First-principles data

When rock-salt TiN (Fm-3m) (+1.5% biaxial strain in the (001) plane, other dimensions held) is calculated with r2SCAN meta-GGA, the mean distance to the nearest neighbour is 2.116 Å, the shortest distance from Ti to its first shell of neighbours is 2.116 Å and the longest distance from Ti to its first shell of neighbours is 2.148 Å. When monoclinic AgCdBi (C2/m) (same cell size and shape as AgZnBi) is calculated with r2SCAN meta-GGA, the mean distance to the nearest neighbour is 2.797 Å and the mean distance from the Cd site to its 8 nearest neighbours is 2.891 Å. We ran r2SCAN meta-GGA on zinc-blende MgSe (F-43m) (+3% biaxial strain in the (110) plane, other dimensions held) and found that its mean distance to the nearest neighbour is 2.614 Å, its shortest distance from Se to its first shell of neighbours is 2.614 Å and its longest distance from Se to its first shell of neighbours is 2.633 Å. We ran HSE06 hybrid DFT on chalcopyrite CdSiAs₂ ([110], [001] shear strain component = +1.5%) and found that its mean distance to the nearest neighbour is 2.434 Å, its shortest distance from Cd to its first shell of neighbours is 2.648 Å and its longest distance from Cd to its first shell of neighbours is 2.654 Å. When tetragonal BaNa₂La (P4/mmm) (same cell size and shape as BaCa₂La) is calculated with DFT (PBEsol), the mean distance to the nearest neighbour is 3.771 Å and the mean distance from the Na site to its 13 nearest neighbours is 4.008 Å. When monoclinic Ag₂CdSiSe₃Te (Cm) (+3% biaxial strain in (100), no Poisson relaxation) is calculated with HSE06 hybrid DFT, the mean distance to the nearest neighbour is 2.496 Å, the shortest distance from Ag to its first shell of neighbours is 2.726 Å and the longest distance from Ag to its first shell of neighbours is 2.812 Å. We ran rVV10 on WTi2S5Te (P3m1) (on the lattice of WMo2S5Te) and found that its mean distance to the nearest neighbour is 2.479 Å and its mean distance from the Ti site to its 6 nearest neighbours is 2.539 Å. When full-Heusler Co₂FeAl (+1.5% strain along [111], no Poisson relaxation) is calculated with r2SCAN meta-GGA, the mean distance to the nearest neighbour is 2.454 Å, the shortest distance from Al to its first shell of neighbours is 2.455 Å and the longest distance from Al to its first shell of neighbours is 2.485 Å. When tetragonal LaTi₂Ni (P4/mmm) (same cell size and shape as LaSc₂Ni) is calculated with r2SCAN meta-GGA, the mean distance to the nearest neighbour is 2.819 Å and the mean distance from the Ti site to its 5 nearest neighbours is 2.681 Å. We ran r2SCAN meta-GGA on monoclinic Cs₂HgGeS₄ (C2) (same cell size and shape as Cs₂HgSnS₄) and found that its mean distance to the nearest neighbour is 2.587 Å and its mean distance from the Ge site to its 4 nearest neighbours is 2.251 Å. We ran r2SCAN meta-GGA on tetragonal InAl₂NAs₂ (I4̄m2) (+3% biaxial strain in (001), no Poisson relaxation) and found that its mean distance to the nearest neighbour is 2.306 Å, its shortest distance from In to its first shell of neighbours is 2.601 Å and its longest distance from In to its first shell of neighbours is 2.601 Å. When H (Pa-3) is calculated with HSE06+D3, the mean distance to the nearest neighbour is 0.745 Å, the shortest distance from H to its first shell of neighbours is 0.745 Å and the longest distance from H to its first shell of neighbours is 0.745 Å.